PdCaSi2Ge (I4mm) by HISS -> mean atomic volume 18.2 A^3/atom